{"formula": "gas-phase dissociative electron attachment e⁻ + BMe2(OMe) → BMe(OMe) + CH3⁻", "xc": "CCSD(T)//ωB97X-D3(BJ)", "remark": "not checked against measurements", "thermochemical threshold Eth(0 K) [eV]": 4.29}
{"formula": "single gas-phase pair of neutral Re and Au atoms", "case": "lowest-lying state found, classical elastic scattering, repulsive part of the interaction, vs. relative kinetic energy", "xc": "scalar-relativistic LDA", "remark": "not checked against measurements", "momentum-transport cross section for collisions at 100 eV [Å²]": 5.45, "momentum-transport cross section for collisions at 300 eV [Å²]": 3.69, "momentum-transport cross section for collisions at 1000 eV [Å²]": 2.23, "momentum-transport cross section for collisions at 3000 eV [Å²]": 1.32}
{"formula": "chromium interstitial embedded in the layer of an unsupported 2H-WSe₂ monolayer", "xc": "r2SCAN+rVV10", "remark": "the same atoms are lower as another defect; not checked against measurements", "E^f[D^0] with bcc Cr as the Cr reservoir [eV]": 4.09}
{"formula": "Si₀.₅Ge₀.₅(100)-(2×1), with one H on each dimer atom", "case": "etch step (*Ge)(*GeH)(*Si)SiH + HCl(g) → (*Ge)(*GeH)(*Si)SiCl + H2(g) (HCl replacing H), 1.22 nm² cell, Si site starting with bonds of 1.49 Å to H, 2.36 Å to another Si, and 2.40 and 2.45 Å to Ge", "xc": "transition-state theory on HSE06-D3(BJ)//r2SCAN+rVV10", "remark": "r2SCAN+rVV10 missed its lab check on barriers; one random arrangement of the alloy", "log10(rate/s⁻¹) per free site, from the gas at 1 Torr and 25 °C": -14.1, "log10(rate/s⁻¹) per free site, from the gas at 1 Torr and 250 °C": -6.6, "log10(rate/s⁻¹) per free site, from the gas at 1 Torr and 600 °C": -2.5, "log10 of the unimolecular rate constant in s⁻¹ at 25 °C, adsorbed state to transition state": -8.3, "log10 of the unimolecular rate constant in s⁻¹ at 250 °C, adsorbed state to transition state": 0.5}
{"formula": "fragmentation pathway [PH₂(SH)]⁺ → PH(SH) + [H]⁺ (gas phase)", "xc": "ωB97M-V//ωB97X-D3(BJ)", "remark": "not checked against measurements", "energy of dissociation at 0 K [eV]": 7.58}
{"formula": "short-circuited Ru(0001)/Hf₀.₅Zr₀.₅O₂(111)/Ru(0001) capacitor with a polar Pca2_1 film", "case": "6 cation planes thick, ordered alloy, hcp Ru strained to fit the film, abrupt single-domain model, polarization counted from cubic fluorite, with 1 O removed for each outermost cation at its top interface, polarized toward the top interface, at the interface that the polarization points away from", "xc": "r2SCAN+rVV10", "remark": "not checked against measurements", "interfacial separation (outermost film cations to first electrode plane) [Å]": 2.87, "rumpling of the electrode's first atomic plane [Å]": 0.15, "QTAIM charge per unit area on the closer half of the electrode [e/nm²]": 1.14, "average Bader charge of the film's outermost O atoms [e]": -1.24, "z(outermost O) − z(outermost cations) in the film (z pointing outward) [Å]": 0.95}
{"formula": "beta-Si₃N₄", "sg": "P6₃/m, no. 176", "case": "Re incorporated on the Si sublattice (Re_Si), net spin moment: 0 μB for charge -1, 1 μB for charge -2, metastable defect configuration for charge -2", "xc": "DD-r2SCAN + one-dimensional multiphonon theory with HSE06 coupling", "remark": "one charge is never the lowest (negative U); from an extrapolated curve; such values missed their lab check badly, and real capture can be far faster", "σn (direct multiphonon, 300 K, q = -1) [cm²]": 1.9e-18}
{"formula": "the reaction RuCl* + H* → Ru* + HCl* on Ru(0001)", "xc": "RPBE//rev-vdW-DF2", "remark": "probably too high; only an estimate, as no saddle converged; the top lies below the separated reactants or products", "activation energy Ea (reference: reactants adsorbed separately) [eV]": 1.86}